Task: estimate the r2SCAN+D3(BJ)-ATM result for Ca3Ag3PAs2 (P-6) (-2.4% biaxial strain in the (0001) plane).
Answer: E(ε) − E(0) 10.36 meV/atom and average in-plane stress (σ_xx + σ_yy)/2 (tensile > 0) -3.494 GPa

Q: What does GFN1-xTB (tight binding) give for wurtzite copper(I) chloride (No. 186) (+3% biaxial (0001) strain at constant perpendicular cell length)?
A: The E(ε) − E(0) is 14.29 meV/atom and the average in-plane stress (σ_xx + σ_yy)/2 (tensile > 0) is 3.455 GPa.

Task: estimate the MEAM (force field) result for Fe3Ni5 (No. 25) (ε_biax = -1% in the (001) plane).
Answer: E(ε) − E(0) 2.084 meV/atom and average in-plane stress (σ_xx + σ_yy)/2 (tensile > 0) -2.953 GPa

Q: What does GFN1-xTB (tight binding) give for Al5NP4 (No. 44) (under uniaxial strain of +0.8% in the [010] direction)?
A: The E(ε) − E(0) is 0.388 meV/atom and the applied uniaxial stress (σ > 0 for tension) is 0.801 GPa.

Task: estimate the PET-OMat-S+D3(BJ) (machine-learned potential) result for Ga4SeS3 (No. 156) (ε_biax = +0.5% in the (0001) plane).
Answer: E(ε) − E(0) 0.478 meV/atom and average in-plane stress (σ_xx + σ_yy)/2 (tensile > 0) 0.679 GPa

Q: What does PET-OMat-S+D3(BJ) (machine-learned potential) give for Sb2Se3 (Pnma) (+2.25% biaxial strain in the (100) plane)?
A: The E(ε) − E(0) is 6.177 meV/atom and the average in-plane stress (σ_xx + σ_yy)/2 (tensile > 0) is 1.588 GPa.

Task: estimate the GFN1-xTB (tight binding) result for InGa2As3 (No. 156) (ε_biax = +1.6% in the (10-10) plane).
Answer: E(ε) − E(0) 3.897 meV/atom and average in-plane stress (σ_xx + σ_yy)/2 (tensile > 0) 1.605 GPa

Q: What does Tersoff (force field) give for Si2C3 (No. 119) (under uniaxial strain of -2.4% in the [001] direction)?
A: The E(ε) − E(0) is 7.760 meV/atom and the applied uniaxial stress (σ > 0 for tension) is -11.02 GPa.

Task: estimate the PBE result for Ba3SnTi2O9 (No. 123) (+1% biaxial (100) strain at constant perpendicular cell length).
Answer: E(ε) − E(0) 2.990 meV/atom and average in-plane stress (σ_xx + σ_yy)/2 (tensile > 0) 3.422 GPa

Task: estimate the PET-OMat-S (machine-learned potential) result for TaW4Nb3 (No. 65) (+2.25% shear deformation between [001] and [010]).
Answer: E(ε) − E(0) 2.286 meV/atom and shear stress τ 1.902 GPa

Q: What does rev-vdW-DF2 give for W2MoSi6 (No. 21) (ε_biax = +1% in the (001) plane)?
A: The E(ε) − E(0) is 3.246 meV/atom and the average in-plane stress (σ_xx + σ_yy)/2 (tensile > 0) is 3.853 GPa.

Task: estimate the SevenNet-l3i5 (machine-learned potential) result for TiHf2NbO8 (Cmm2) (+1.5% shear strain between [001] and [100]).
Answer: E(ε) − E(0) 0.610 meV/atom and shear stress τ 1.068 GPa

Q: What does PET-OMAD-S (machine-learned potential) give for AgCuAl2 (No. 10) (ε_biax = -1.2% in the (001) plane)?
A: The E(ε) − E(0) is 2.303 meV/atom and the average in-plane stress (σ_xx + σ_yy)/2 (tensile > 0) is -2.252 GPa.

Q: What does CHGNet 0.3.0 (machine-learned potential) give for Cu2GaAlO4 (No. 58) (ε_biax = -3% in the (001) plane)?
A: The E(ε) − E(0) is 22.96 meV/atom and the average in-plane stress (σ_xx + σ_yy)/2 (tensile > 0) is -12.12 GPa.

Task: estimate the PET-OMat-S (machine-learned potential) result for V3Sb2Se3 (P-62m) (+2.4% uniaxial strain along [0001], other dimensions held).
Answer: E(ε) − E(0) 2.976 meV/atom and applied uniaxial stress (σ > 0 for tension) 1.994 GPa

Q: What does PBE give for HgSnCO (No. 160) (+5.4% shear deformation between [1-100] and [0001])?
A: The E(ε) − E(0) is 4.671 meV/atom and the shear stress τ is 1.441 GPa.

Q: What does SevenNet-0 (machine-learned potential) give for Ga5AlN6 (P3m1) (-2.4% biaxial strain in the (10-10) plane)?
A: The E(ε) − E(0) is 14.22 meV/atom and the average in-plane stress (σ_xx + σ_yy)/2 (tensile > 0) is -8.393 GPa.

Task: estimate the PBEsol result for ScAl3O6 (No. 146) (ε_biax = -1.5% in the (0001) plane).
Answer: E(ε) − E(0) 7.111 meV/atom and average in-plane stress (σ_xx + σ_yy)/2 (tensile > 0) -7.991 GPa

Task: estimate the PBEsol result for A7 antimony (under uniaxial strain of +0.75% in the [0001] direction).
Answer: E(ε) − E(0) 0.074 meV/atom and applied uniaxial stress (σ > 0 for tension) 0.276 GPa

Q: What does MACE-MPA-0 (machine-learned potential) give for WNb2Mo3Co7 (No. 160) (+1.5% biaxial (11-20) strain at constant perpendicular cell length)?
A: The E(ε) − E(0) is 8.940 meV/atom and the average in-plane stress (σ_xx + σ_yy)/2 (tensile > 0) is 7.028 GPa.

Task: estimate the rev-vdW-DF2 result for trigonal GST (ε_biax = -1% in the (0001) plane).
Answer: E(ε) − E(0) 1.795 meV/atom and average in-plane stress (σ_xx + σ_yy)/2 (tensile > 0) -0.810 GPa

Task: estimate the PET-MAD-S 1.6 (machine-learned potential) result for Pb3CdSe4 (No. 12) (ε_biax = +3% in the (100) plane).
Answer: E(ε) − E(0) 9.436 meV/atom and average in-plane stress (σ_xx + σ_yy)/2 (tensile > 0) 1.840 GPa

Task: estimate the PET-OMat-S+D3(BJ) (machine-learned potential) result for CsKH2F4 (No. 97) (ε_biax = +1.6% in the (001) plane).
Answer: E(ε) − E(0) 1.284 meV/atom and average in-plane stress (σ_xx + σ_yy)/2 (tensile > 0) 0.772 GPa

Q: What does PET-OMAD-S (machine-learned potential) give for tetragonal hafnium oxide (under uniaxial strain of +3% in the [001] direction)?
A: The E(ε) − E(0) is 7.910 meV/atom and the applied uniaxial stress (σ > 0 for tension) is 7.418 GPa.